Calculated properties

Formula & Symmetry & Case & Functional & Remark & Result \\
\hline
wurtzite GaN & P63mc & Mn on Ga's site next to O on N's site, charge 0, spin 5/2, about Cs symmetry, nucleus: Ga with 4 N at 1.91 to 1.96 Å, 3.16 Å from the atom with the most spin, mean of 2 alike & HSE06 & the isotropic part lacks core polarization & principal value of A(⁶⁹Ga) closest to zero 6.41 MHz; intermediate-magnitude principal value of the ⁶⁹Ga hyperfine tensor 7.07 MHz; principal value of A(⁶⁹Ga) with the greatest magnitude 8.61 MHz \\
amorphous In-Ga-Zn oxide (In:Ga:Zn = 4:1:1) & - & O atom (bonded to 3 In and 1 Zn at 2.01 to 2.20 Å), defect-free, quenched sample 5 & HSE06 on r2SCAN geometries & such values missed their lab check; a learned potential made the glass; the sign means little, as η is near 1 & oxygen-17 quadrupolar coupling C_Q -1.80 MHz \\
Al$_2$O$_3$ (amorphous, clean surface) & - & etch step *OH + *OH → *O + H2O(g) (H2O forming from OH and a neighbouring OH; once the site has reacted with 2 HCl), at a site with one O that starts bonded to H at 0.97, Al at 1.85, Al at 1.88 and Al at 2.40 Å, whose 0.97 Å bond breaks, 1.11 nm² cell & r2SCAN+rVV10 & one patch of a glass that a learned potential made; the initial surface may have a lower form & ZPE correction to E$_a$ 0.00 eV; zero-point correction to the reaction energy to the separated products -0.10 eV \\
amorphous In-Ga oxide (In:Ga = 2:1) & - & O atom (bonded to 1 In and 2 Ga; 3.17 Å from the defect) at interstitial H (charge -1; as H on metal; nearest metals In at 1.9 Å, In at 1.9 Å, Ga at 2.6 Å, In at 3.2 Å and Ga at 3.3 Å) & HSE06 on r2SCAN geometries & such values missed their lab check; a learned potential made the glass; usually not the lowest form at this charge; includes a lasting rearrangement of the glass & oxygen-17 quadrupolar coupling C_Q 5.36 MHz \\
bare rutile TiO2(110) & - & ordered monolayer of the thiol C11H22S (R-SH → RS* + H*, R = undec-10-enyl, H* on a surface anion) & optB88-vdW on rev-vdW-DF2 geometries & not checked against measurements; sensitive to the slab's thickness; a small difference, which magnifies errors; at one density or more, protons moved, so the layer isn't quite the equation's product & reaction energy per additional molecule as coverage goes from 2.61 to 3.49 nm⁻² (negative if favourable) -1.8 eV \\
SiGe (F-43m) with V on 3.12% of the Si sites (7.3×10²⁰ cm⁻³) & - & ordered alloy, periodic array of neutral dopants, at the undoped r2SCAN lattice, no spin-orbit coupling & r2SCAN & not checked against measurements & E$_{VBM}$ − E$_F$ (pristine host, rigid bands, equal hole concentration) 0.296 eV; rigid-band DOS at E$_F$ of the host at the same p-type carrier concentration 4e+21 per eV per cm³ \\
cubic Y$_2$O$_3$ & No. 206 & substitutional Al impurity at the Y site adjacent to a substitutional N impurity at the O site, charge +3, C1 symmetry, local vibrational mode: the 4th highest of 6, mainly a stretch of O-Al & r2SCAN & - & fractional contribution to the kinetic energy of the mode from one oxygen atom located 1.78 Å from the defect aluminum 0.38; mode kinetic energy fraction on the defect Al 0.33; fractional contribution to the kinetic energy of the mode from one oxygen atom located 1.77 Å from the defect aluminum 0.09; fractional contribution to the kinetic energy of the mode from one oxygen atom located 1.76 Å from the defect aluminum 0.05; mode kinetic energy fraction on the defect N 0.02; angle between ⟨110⟩ and the displacement of the defect Al atom 6 deg \\
restructured model of amorphous Si$_3$N$_4$ containing NH$_2$ and NH & - & one impact of a neutral 35 eV Ar atom, incident along the normal, aimed at a point 0.1 Å from the highest Si atom, on a line that passes 0.60 Å from H 0.7 Å above the top and 0.66 Å from N at the top, slab at 0 K & RPBE on r2SCAN geometries & not checked against measurements; a longer run might end differently; one trajectory, not a mean; a learned potential made the glass & ΔE from the pre-impact slab and free projectile to the relaxed slab and everything that left it, at rest 3.90 eV \\
SiH$_2$I$_2$* dissociation into SiHI$_2$* and H* on Si-terminated NiSi$_2$(111) with 15.6 preadsorbed Ni atoms per nm² & - & 1.15 nm² cell & r2SCAN+rVV10//rev-vdW-DF2 & the same calculation in rev-vdW-DF2 missed its lab check on clean surfaces' barriers & E$_a$,rev (from separately adsorbed products) 0.18 eV; transition-state energy relative to the gas-phase reactant -2.99 eV \\
NiAl & No. 221 & Cr diffusion by exchange with a vacancy, on Al's site, paired with a vacancy of Al & RPBE on r2SCAN geometries & not checked against measurements; in the lowest pair an atom of Ni has filled the Al vacancy and left its own site empty & impurity–vacancy binding energy (positive if attractive) 0.06 eV \\
OH⁻ attack, with N(CH$_3$)$_4$⁺, on the Si-Si bond of SiHF-Si in water, at an edge site of a ten-atom Si cluster capped with H that models a Si(100) surface & - & 3 further explicit waters, etchant at 1 mol/L, its parts already together, associative path & LC-ωPBE-D3(BJ)/SMD//B3LYP-D4 & this method missed its lab check; the change with temperature is unreliable; rough, as its top isn't a saddle & log₁₀(k$_{TST}$/s⁻¹) per bond (80 °C, [preassociated etchant] = 1 M) 7.6 \\
intermediate of the gas-phase ligand exchange Pt(CH3)2(cod) + AlH(CH3)2 → PtH(CH3)(cod) + Al(CH3)3 & - & singlet, with both the old and the new bonds; cod: 1,5-cyclooctadiene & ωB97X-D3(BJ) & - & S − ΣS(free reactants) at 298 K, 1 bar -191.9 J/(mol K); d(Pt–Al) of the additional bond between the reactants 2.52 Å; Mayer bond order of the additional Pt–Al bond between the two reactants 0.28; sum of Hirshfeld charges on the atoms of the first reactant 0.18 e \\
reaction [CH3][N]1[SiH2]2[N]([CH3])[C]12[CH3]* → cyclo[C(CH3)N(CH3)SiH2N(CH3)]* on Ni/Si-terminated NiSi(010) (axes b < a < c) & - & - & harmonic transition-state theory on RPBE//rev-vdW-DF2 & further bonds break past the saddle & log10(k$_{rev}$/s⁻¹) at 300 °C 8.0 \\
Ge(111):F (1 F per top Ge) & - & etch step (*Ge)GeF3 + H2O(g) → *GeH + GeF3(OH)(g) (H2O breaking the last Ge-Ge back bond; once the site has reacted with 2 F2), 1.25 nm² cell & RPBE//r2SCAN+rVV10 & not checked against measurements; an adsorbed atom starts beneath the surface & binding energy of the reactant to the surface (negative if bound) -0.03 eV \\
fluorite CaF$_2$ & - & substitutional Br impurity at the F site & HSE06 & this charge state isn't settled & d$_{NN}$(Br–F) at q = +4 1.89 Å; magnitude of the Br displacement from its lattice site for defect charge +4 0.01 Å; d$_{NN}$(Br–F) at q = +2 1.94 Å; magnitude of the Br displacement from its lattice site for defect charge +2 0.20 Å; d$_{NN}$(Br–Ca) at q = 0 2.64 Å; magnitude of the Br displacement from its lattice site for defect charge 0 0.01 Å \\
SnO$_2$ in the amorphous state & - & reaction Sn-O + H2O → Sn-OH + H-O of one molecule with one Sn-O bond, mean over 3 typical bonds & rev-vdW-DF2 on r2SCAN+rVV10 geometries & barely checked against measurements; a learned potential made the glass; probably about 0.2 eV too low, to judge by coupled cluster on molecules; the search is unsure in glasses with a metal; many such bonds gave no path; at some sites the attacked bond doesn't fully break; at some sites it includes a lasting rearrangement of the glass & E(TS) − E(free molecule) − E(empty glass) 2.09 eV \\
reaction AlH2(EtCp)* → AlH2* + (EtCp)* on Al-terminated Ni2Al3(10-11) & - & - & harmonic transition-state theory on rev-vdW-DF2 & this method missed its lab check on barriers; an adsorbate's ring lies on the surface, and has nearly left its metal & base-10 logarithm of the forward reaction rate constant in s⁻¹ at 200 °C 9.6; base-10 logarithm of the forward reaction rate constant in s⁻¹ at 300 °C 10.7; base-10 logarithm of the forward reaction rate constant in s⁻¹ at 400 °C 11.4 \\
S/Si(100), coverage 13.5 S nm⁻², adsorbed on the clean p(2×2) buckled-dimer reconstruction & - & 1.18 nm² cell & r2SCAN+rVV10 & a rebuilt layer, which a real surface needn't reach; this method missed its lab check on level shifts & valence-band maximum (VBM) of the upper half-slab on the absolute vacuum scale -5.74 eV; E$_{CBM}$ − E$_{vac}$ for the slab's top half -4.43 eV \\
In$_2$O$_3$ in the amorphous state & - & In atom (bonded to 5 O; 2.48 Å from the defect) at an O vacancy holding one H (charge +1; as H on metal; the missing O was bonded to 4 In; nearest metals In at 2.1 Å, In at 2.1 Å, In at 2.4 Å, In at 2.5 Å and In at 3.5 Å) & LAK on r2SCAN geometries & such values missed their lab check, which had only other elements; a learned potential made the glass; the sign means little, as η is near 1 & ¹¹⁵In nuclear quadrupole coupling constant (C_Q) -165 MHz \\
reaction Pt(CH3)3Cp(g) + CH3CH(CH3)OH(g) → Pt(s) + CH3C(CH3)O(g) + 4 C2H2(g) + 4 H2(g) & - & - & ωB97M-V with measured sublimation enthalpies & this method missed its lab check & ΔH$_r$ at 298 K 7.75 eV \\
hydroxylated monoclinic HfO2(001), with 7.6 bridging OH per nm² & - & loss peak (mostly the O-H stretch of OH bonded to two Hf) in the infrared difference spectrum (after less before, reacting groups only, field normal to the surface, 20 cm-1 line width) of the step O-H* + MoO2Cl2 → O-MoO2Cl* + HCl, 1.1 nm² cell & r2SCAN+rVV10 & such values missed their lab check in r2SCAN+rVV10; the product may have lower forms & harm. freq. 3817 cm-1 \\
m-ZrO$_2$ & - & substitutional Sc impurity at the Zr site adjacent to a substitutional Ta impurity at the Zr site, charge -1, spin 1/2, about C1 symmetry, nucleus: O with 3 Zr at 2.15 to 2.27 Å and 1 Ta at 2.16 Å, 2.16 Å from the atom with the most spin & PBEsol on HSE06 geometries & - & ¹⁷O isotropic hyperfine coupling constant 1.22 MHz; axial component of the ¹⁷O hyperfine tensor, (A∥ − A$_{iso}$)/2 -3.40 MHz; nuclear quadrupole coupling constant of ¹⁷O -1.23 MHz; Voronoi spin population of the atom 0.037 electrons \\
gallium-doped cubic ZnS (space group F-43m), 1.56% Zn-site substitution, 4.0×10²⁰ cm⁻³ & - & periodic array of neutral dopants, at the undoped r2SCAN lattice, no spin-orbit coupling & LAK on r2SCAN geometries & not checked against measurements; one dopant per cell can't show mixed charge states & number of free carriers per dopant atom in the host bands 0.00 \\
the reactant complex of the gas-phase insertion PtCl2(CO)2 + GeH2 → Pt(GeH2Cl)Cl(CO)2 & - & singlet & ωB97M-V//ωB97X-D3(BJ) & not checked against measurements & relative enthalpy ΔH at 298 K (isolated reactants taken as zero) -60.8 kJ/mol \\